First-principles data

## amorphous InGaZnO4 of low density (4.75 g/cm³), Ga atom (bonded to 4 O; 3.08 Å from the defect) at an O vacancy (charge +2; the missing O was bonded to 2 In, 1 Ga and 1 Zn; nearest metals Ga at 2.1 Å, In at 2.2 Å, In at 2.7 Å, Zn at 2.9 Å and Ga at 3.1 Å)
r2SCAN results
remark: not checked against measurements; a learned potential made the glass; includes a lasting rearrangement of the glass; without the cell's charged background, about 0.2 eV higher per unit of positive charge; with the core hole its sign may differ
Ga 1s binding energy shift without final-state effects, relative to the Ga average in the defect-free film: 0.02 eV
initial-state contribution to the Ga 1s binding energy shift, referenced to the same atom with no defect present: 0.46 eV